gas-phase dissociative ionization e⁻ + InCpMe → InMe⁺ + Cp + 2 e⁻ by PBE0-D3(BJ)//ωB97X-D3(BJ) (remark: not checked against measurements) -> 0 K thermochemical threshold energy 8.50 eV
H-atom loss on electron ionization of gaseous SiH(SiH₃)₂ (products: Si(SiH₃)₂⁺ + H + 2 e⁻) by CCSD(T)//ωB97X-D3(BJ) (remark: not checked against measurements) -> 0 K thermochemical threshold energy 10.96 eV
gas-phase RuH(PF₃)₂⁺ production via e⁻ + RuH(PF₃)₃ → RuH(PF₃)₂⁺ + PF₃ + 2e⁻ by r2SCAN-D4//ωB97X-D3(BJ) (remark: not checked against measurements) -> 0 K thermochemical threshold energy 8.90 eV
appearance of H⁺ from gaseous CHBr under electron impact (co-products: CBr + 2 e⁻) by CCSD(T)//ωB97X-D3(BJ) (remark: a ground state's spin is unsure; spin-contaminated) -> 0 K thermochemical threshold energy 16.97 eV
EI fragmentation pathway ReBr + e⁻ → Re⁺ + Br + 2e⁻ (gas phase) by r2SCAN-D4//ωB97X-D3(BJ) (remark: not checked against measurements; a ground state's spin is unsure) -> 0 K thermochemical threshold energy 10.52 eV
the gas-phase dissociative ionization e⁻ + InEt2Cl → InEt2⁺ + Cl + 2 e⁻ by CCSD(T)//ωB97X-D3(BJ) (remark: not checked against measurements) -> 0 K thermochemical threshold energy 10.05 eV
the gas-phase dissociative electron attachment e⁻ + BCl2(NHMe) → BCl2 + NHMe⁻ by CCSD(T)//ωB97X-D3(BJ) (remark: not checked against measurements) -> 0 K thermochemical threshold energy 5.17 eV
Cl-atom loss on electron ionization of gaseous TeCl(NH₂) (products: Te(NH₂)⁺ + Cl + 2 e⁻) by CCSD(T)//ωB97X-D3(BJ) (remark: not checked against measurements; a ground state's spin is unsure) -> 0 K thermochemical threshold energy 10.89 eV
H-atom loss on electron ionization of gaseous ReH₃ (products: ReH₂⁺ + H + 2 e⁻) by B2GP-PLYP-D3(BJ)//ωB97X-D3(BJ) (remark: not checked against measurements; a ground state's spin is unsure) -> 0 K thermochemical threshold energy 10.08 eV
electron-induced heterolytic cleavage BOCl → BCl⁺ + O⁻ in the gas phase by CCSD(T)//ωB97X-D3(BJ) (remark: not checked against measurements) -> 0 K thermochemical threshold energy 16.66 eV
the gas-phase dissociative electron attachment e⁻ + ZrMeCl3 → ZrMeCl2 + Cl⁻ by r2SCAN-D4//ωB97X-D3(BJ) (remark: not checked against measurements) -> 0 K thermochemical threshold energy 1.58 eV
gas-phase DEA channel CHF₂OCH₃ + e⁻ → CHF₂O⁻ + CH₃, parent molecule: difluoromethyl methyl ether by CCSD(T)//ωB97X-D3(BJ) (remark: not checked against measurements) -> 0 K thermochemical threshold energy 0.19 eV